Formula  Space group  System  Method  Remark  Result
Rh  Fm-3m, cubic  freestanding 1.76-nm-thick (111)-oriented thin film, slab of 8 atomic layers, ordered F adlayer (8 atoms/nm²) on the top surface, 300 K, transport along [1-21]  RPBE on rescaled r²SCAN geometries  not checked against measurements  width-normalized ballistic conductance at ΔEF = -0.2 eV 37.5 G₀/nm; width-normalized ballistic conductance at ΔEF = -0.1 eV 36.6 G₀/nm; width-normalized ballistic conductance at ΔEF = +0.1 eV 34.7 G₀/nm; width-normalized ballistic conductance at ΔEF = +0.2 eV 35.2 G₀/nm
NiSi  Pnma, orthorhombic  freestanding 1.67-nm-thick (001)-oriented thin film, 24-atomic-layer slab, both surfaces Si-terminated, unrelaxed spacing of 0.59 Å to the subsurface Ni layer, T = 300 K, transport along [010]  RPBE on rescaled r²SCAN geometries  not checked against measurements; a slightly lower magnetic state may exist  Sharvin conductance per unit width 11.5 G₀/nm; ballistic conductance normalised to cross-sectional area 0.524 ×10¹⁵ S/m²; ballistic conductance per area normalized to the bulk value 0.931; σ/σ_bulk (same constant τ) 0.771
Ag  Fm-3m, cubic  freestanding 0.71-nm-thick (111)-oriented thin film, number of atomic layers: 3, T: 300 K, transport axis: [10-1]  PBEsol on rescaled r²SCAN geometries  not checked against measurements  Sharvin conductance per unit width 8.81 G₀/nm; ballistic conductance normalised to cross-sectional area 0.973 ×10¹⁵ S/m²; ballistic conductance per area normalized to the bulk value 1.05; σ/σ_bulk (same constant τ) 1.00
TaP  I41md, tetragonal  freestanding 0.57-nm-thick (001)-oriented thin film, thickness: 4 atomic layers, surfaces: nonequivalent, top termination: Ta, temperature: 300 K, current direction: less conductive in-plane <100>  r²SCAN  not checked against measurements; magnetic here, unlike the bulk, perhaps spuriously; functionals differ widely on its moments  width-normalized ballistic conductance at ΔEF = -0.2 eV 4.59 G₀/nm; width-normalized ballistic conductance at ΔEF = -0.1 eV 3.48 G₀/nm; width-normalized ballistic conductance at ΔEF = +0.1 eV 2.31 G₀/nm; width-normalized ballistic conductance at ΔEF = +0.2 eV 2.92 G₀/nm
RuAl  Pm-3m, cubic  freestanding 0.75-nm-thick (100)-oriented thin film, thickness 5 atomic layers, two Al-terminated surfaces, plus an ordered top-side F adlayer, areal density 5.6 at./nm², T = 300 K, I ∥ [010]  PBEsol on rescaled r²SCAN geometries  not checked against measurements  width-normalized ballistic conductance at ΔEF = -0.2 eV 8.59 G₀/nm; width-normalized ballistic conductance at ΔEF = -0.1 eV 7.55 G₀/nm; width-normalized ballistic conductance at ΔEF = +0.1 eV 5.37 G₀/nm; width-normalized ballistic conductance at ΔEF = +0.2 eV 5.46 G₀/nm
CoAl  Pm-3m, cubic  freestanding 1.87-nm-thick (111)-oriented thin film, 23 atomic layers, Al-terminated on both sides, T = 300 K, transport along [1-21]  r²SCAN on rescaled PBEsol geometries  not checked against measurements  width-normalized ballistic conductance at ΔEF = -0.2 eV 11.8 G₀/nm; width-normalized ballistic conductance at ΔEF = -0.1 eV 12.2 G₀/nm; width-normalized ballistic conductance at ΔEF = +0.1 eV 10.2 G₀/nm; width-normalized ballistic conductance at ΔEF = +0.2 eV 9.77 G₀/nm
CuAl2  I4/mcm, tetragonal  freestanding 0.99-nm-thick (110)-oriented thin film, 9-layer slab, Al-terminated on both sides, outermost Al–Al interlayer spacing 1.35 Å before relaxation, ordered N adlayer on the top surface at 4.9 atoms/nm², transport along [1-1-1] at 300 K  r²SCAN  not checked against measurements  width-normalized ballistic conductance at ΔEF = -0.2 eV 6.15 G₀/nm; width-normalized ballistic conductance at ΔEF = -0.1 eV 6.21 G₀/nm; width-normalized ballistic conductance at ΔEF = +0.1 eV 7.23 G₀/nm; width-normalized ballistic conductance at ΔEF = +0.2 eV 7.46 G₀/nm
Mo  Im-3m  free-standing 1.78 nm thick (110) film, 8 atomic layers, with 7.1 N atoms/nm² adsorbed in an ordered layer on the top face, 300 K, current along [1-1-1]  r²SCAN  not checked against measurements  Sharvin conductance per unit width 22.8 G₀/nm; ballistic conductance normalised to cross-sectional area 0.991 ×10¹⁵ S/m²; ballistic conductance per area normalized to the bulk value 0.823; σ/σ_bulk (same constant τ) 0.621; ballistic conductance ratio G/G_clean (same crystallographic direction) 0.764